1. 2H-AlN, Li_{Al}–S_{N} pair, charge +1, spin 1, about Cs symmetry, nucleus: Al with 4 N at 1.86 to 1.93 Å, 1.93 Å from the atom with the most spin, mean of 2 alike: HSE06 (remark: the isotropic part lacks core polarization) isotropic ²⁷Al hyperfine coupling a -11.3 MHz, axial ²⁷Al hyperfine coupling b (A∥ = a + 2b) 1.17 MHz
2. bare Ge(100), with buckled dimers (p(2×2)), band of the skeletal bend at N bonded to two C and Ge (mixed with the Ge-N stretch of N bonded to two C and Ge; motion of the slab's own bonds; one mode per cell) at the reacting site after the step SiMe3(NMe2) → SiMe3* + NMe2*, 1.3 nm² cell: r2SCAN+rVV10 (remark: the product may have lower forms) harmonic wavenumber 355 cm-1, harmonic wavenumber with D in place of H 310 cm-1
3. gas-phase reaction Ru(cymene) + C6H5OH → RuH(OC6H5)(cymene), second reactant: a molecular model of a phenolic hydroxyl; surface modeled: an oxidised carbon mask, or a resist; cymene: p-cymene: ωB97M-V//ωB97X-D3(BJ) (ωB97X-V for some structures) (remark: not checked against measurements; the new group bends back onto the metal, which a surface may not allow) reaction enthalpy at 298 K -200.8 kJ/mol, Gibbs energy of reaction at 100 °C and 1 bar -118.3 kJ/mol, Gibbs energy of reaction at 200 °C and 1 bar -95.5 kJ/mol, Gibbs energy of reaction at 300 °C and 1 bar -72.8 kJ/mol, Gibbs energy of reaction at 400 °C and 1 bar -50.1 kJ/mol
4. MoN in Pnma, Nb on Mo's site: PBEsol on r2SCAN geometries (remark: not checked against measurements; the perfect host can distort, which makes this less sure) solution energy (against bulk Nb and bulk Mo) -1.14 eV
5. single Ir adatom at a close-packed step on the Ni(100) surface: transition-state theory on r2SCAN+rVV10 with RPBE's prefactor (remark: this method missed its lab check on barriers; the adatom is metastable, as it's lower once it enters or rearranges the surface) rate per path of descending the step by a hop (25 °C) 2.1e-18 s⁻¹, rate per path of descending the step by a hop (100 °C) 2.4e-12 s⁻¹, rate per path of descending the step by a hop (250 °C) 1.8e-05 s⁻¹, rate per path of descending the step by a hop (400 °C) 0.12 s⁻¹
6. extra rhodium atom in a borosilicate glass with four B to 15 Si atoms, charge 0, mean over cells' lowest sites: r2SCAN (remark: not checked against measurements; the glass is a bond-switching model) solution energy (against bulk Rh) 3.90 eV, solution energy (against a free Rh atom) -1.51 eV
7. germanium vacancy (V_Ge) in the vicinity of the Ge(001)-SiO2 interface, 0.8 Å into the Ge from interface 1, at a site bonded to 2 Ge + 2 O: TASK (remark: one site in one model; includes a wider rearrangement of the stack; the carrier is trapped on other atoms nearby; not converged with the cell's size; the same calculation in HSE06 missed its lab check) effective correlation energy U (charge 0) 0.46 eV
8. inward migration of O at the mixed Si/Ti-terminated (131) surface of C54-TiSi2, axes a < b < c, 1.4 O atoms/nm², from its most stable site on the surface to that up to 2.15 Å deep: RPBE + harmonic transition-state theory on rescaled rev-vdW-DF2 geometries and vibrations (remark: not checked against measurements) log10 of the rate constant in s⁻¹ (200 °C) -12.2, log10 of the rate constant in s⁻¹ (300 °C) -7.8, log10 of the rate constant in s⁻¹ (400 °C) -4.7
9. hafnon (HfSiO4), Ni_{Hf} defect, charge -2, spin 1, about C2v symmetry, nucleus: Ni with 6 O at 2.07 to 2.20 Å, part of the defect and with the most spin: DD-PBE0 on HSE06 geometries net spin on the atom (in its Voronoi cell) 1.816 electrons
10. amorphous GaZnO_x (Ga/Zn = 1/5), O atom (bonded to 4 Zn; 3.60 Å from the defect) at interstitial H (charge -1; as H on metal; nearest metals Zn at 1.6 Å, Ga at 1.7 Å, Ga at 3.1 Å, Zn at 3.2 Å and Zn at 3.4 Å): LAK on r2SCAN geometries (remark: such values missed their lab check; a learned potential made the glass; usually not the lowest form at this charge) quadrupole coupling C_Q of ¹⁷O -2.27 MHz
11. vacancy-compensated HfO2:Y (space group Pca21, 6.25 at.% Y on a cation basis, 1.56% of O sites empty, dopants filling neighboring cation planes ⊥ c in turn), stress-free, Hf30Y2O63 cell, uniform polarization reversal through the tetragonal structure: r2SCAN (remark: not checked against measurements) switching barrier 70.2 meV per formula unit, energy of the reversed state relative to the start, with the dopants left in place 15.7 meV per formula unit
12. TaC in Fm-3m, Sn_{i} diffusion: optB86b-vdW on r2SCAN geometries (remark: not checked against measurements) migration barrier (in all three dimensions) 3.99 eV, solution energy at the highest saddle (against bulk Sn) 16.79 eV, energy of the true interstitial above the lowest form, where it takes a host atom's site 2.57 eV, migration barrier as a true interstitial, never resting on a host atom's site 1.41 eV
13. monoclinic HfO2 in P21/c, Nb_{Hf}–N_{i} pair, charge -1, spin 1/2, about C1 symmetry: HSE06 (remark: this charge is never the stable one) net spin on all the Hf atoms 0.03 electrons, net spin on all the N atoms 0.02 electrons, net spin on all the Nb atoms 0.80 electrons, net spin on all the O atoms 0.15 electrons
14. zinc-blende GaAs in F-43m, Ir on Ga's site, charge 0, spin 1, about Cs symmetry, nucleus: As with 1 Ir at 2.41 Å and 3 Ga at 2.46 to 2.47 Å, 2.41 Å from the atom with the most spin: DD-PBE0 on HSE06 geometries (remark: the ground state is unsure; the isotropic part lacks core polarization) isotropic ⁷⁵As hyperfine coupling a 98.8 MHz, axial ⁷⁵As hyperfine coupling b (A∥ = a + 2b) 17.6 MHz
15. acetylacetone (enol) adsorbed on fluorinated anatase TiO2(001), with 4.7 terminal F per nm², coverage 0.78 per nm², intact: r2SCAN+rVV10 (remark: the real surface's reconstruction is left out) net Bader charge on the adsorbate 0.18 e, vacuum level shift on adsorption -1.58 eV
16. (101) surface of α-cristobalite SiO2 with 4.9 Q³ silanols/nm², band of the symmetric C-H stretch of CH3 bonded to Ga (2 modes per cell) at the reacting site after the step O-SiMe3* + GaMe3 → O-GaMe2* + SiMe4 (earlier: SiMe3(NMe2) binds at O-H and loses NMe2 as HNMe2), 1.6 nm² cell: rev-vdW-DF2 (remark: not checked against measurements; the product may have lower forms) infrared intensity (per cell, field normal to the surface) 3.2 km/mol
17. Ga7AlAs8 in F-43m, Cr_{Ga} defect, an ordered alloy, on the 4a site with 4 As neighbours at a mean 2.46 Å: DD-RSH-CAM (remark: may be too deep; this method missed its lab check on levels) emission width at 300 K (electron capture at charge 0) 0.20 eV
18. the aqueous oxidation of the Ge-H bond of GeH2(SiH3)-H (a cluster model of SiGe) by H2O2 with HCl, 3 further explicit waters, etchant at 1 mol/L, its parts already together, one-step oxidation: ωB97M-V/SMD//B3LYP-D4 (remark: this method missed its lab check; B3LYP-D4 and ωB97M-V disagree, so the saddle may be misplaced; probably too high, as this functional overestimates saddles with a long O-O bond; ωB97M-V's barriers for Ge and SiGe are far above those from measured etch rates) gas-phase electronic part of the Gibbs energy barrier at 25 °C 84.7 kJ/mol, continuum solvation part of the Gibbs energy barrier at 25 °C 9.7 kJ/mol, zero-point part of the Gibbs energy barrier at 25 °C -7.2 kJ/mol, thermal enthalpy part of the Gibbs energy barrier at 25 °C 3.5 kJ/mol, entropic (-TΔS) part of the Gibbs energy barrier at 25 °C 39.0 kJ/mol
19. amorphous Ga-Zn oxide (Ga:Zn = 1:2), O atom (neighbours Zn at 1.92 Å (which has 3 O), Zn at 1.93 Å (4 O), Zn at 1.95 Å (4 O), Zn at 2.08 Å (5 O); 3.52 Å from the defect) at an O vacancy holding one H (charge 0; as H on metal; the missing O was bonded to 1 Ga and 3 Zn; nearest metals Zn at 1.7 Å, Zn at 2.0 Å, Zn at 2.1 Å, Ga at 2.2 Å and Zn at 3.3 Å): r2SCAN (remark: a learned potential made the glass; this form is never the stable one in HSE06) net s spin on the atom (in its PAW sphere) 0.006 electrons, net p spin on the atom (in its PAW sphere) 0.048 electrons
20. bare In0.5Ga0.5As(110), O atom (bonded to Mo, and to Ga of the surface) of intact adsorbed MoO2Cl2, coverage 0.69 per nm²: HSE06 ΔSCF on r2SCAN+rVV10 geometries (remark: its lab check passed, but had no case like this; the alloy is an ordered stand-in; less sure, as electrons probably drifted into a level that the hole pulls down) core-level O 1s binding energy (from the vacuum level of the adsorbate-free surface, calibrated to one measured line) 535.95 eV
21. amorphous In-Ga oxide (In:Ga = 2:1), O atom (bonded to 4 In; 2.80 Å from the defect) at an O vacancy (charge +2; the missing O was bonded to 3 In and 1 Ga; nearest metals In at 2.3 Å, Ga at 2.4 Å, In at 2.5 Å, In at 3.2 Å and Ga at 3.5 Å): r2SCAN (remark: not checked against measurements; a learned potential made the glass; without the cell's charged background, about 0.2 eV higher per unit of positive charge; with the core hole its sign may differ) initial-state O 1s binding-energy shift (relative to its element's mean in the defect-free film) 0.29 eV, initial-state O 1s binding-energy shift (relative to the same atom without the defect) 0.17 eV
22. amorphous Si3N4 with 4.3 NH2 and 4.3 NH per nm², etch step (*N)2(*NH)Si(NH2) + HF(g) + H2O(g) → (*N)2SiF(NH2)···*NH2 + H2O(g) (HF adding across the Si-N back bond (to *NH), with H2O as the proton's relay), at the Si that starts bonded to N at 1.71, N at 1.71, N at 1.81 and N at 1.85 Å, 1.16 nm² cell: HSE06-D3(BJ)//r2SCAN+rVV10 (remark: one patch of a glass that a learned potential made; one site of one small amorphous model; the surface is metastable, as it has a lower form) calculated gap of the thin slab with its surface states (before the step) 4.34 eV, highest occupied level of the slab (before the step, relative to vacuum) -5.17 eV, lowest unoccupied level of the slab (before the step, relative to vacuum) -0.83 eV
23. bare monoclinic ZrO2(-111), ordered monolayer of the phosphonic acid C12H11O3P (R-PO(OH)2 → RPO3H* + H*, R = biphenyl-4-yl, H* on a surface anion): r2SCAN+rVV10 on rev-vdW-DF2 geometries (remark: not checked against measurements; a small difference, which magnifies errors; at one density or more, a proton has passed between the heads, so the equation gives their average form; at one density or more, protons moved, so the layer isn't quite the equation's product) reaction energy per added molecule (on going from 2.25 to 4.51 per nm², negative if favourable) -2.6 eV
24. alpha-GaN, Li_{Ga}–Mn_{Ga} pair, charge 0, Cs symmetry, local vibrational mode: the 5th highest of 7, in a phonon gap: r2SCAN share of the mode's kinetic energy (on the defect's Li) 0.33, share of the mode's kinetic energy (on an N 2.00 Å from the defect's Li) 0.20, share of the mode's kinetic energy (on an N 1.99 Å from the defect's Li, the higher in share of 2 such) 0.07, share of the mode's kinetic energy (on a nearby Ga) 0.06, share of the mode's kinetic energy (on an N 1.99 Å from the defect's Li, the lower in share of 2 such) 0.05, angle of the motion from the c axis (for the defect's Li) 34 degrees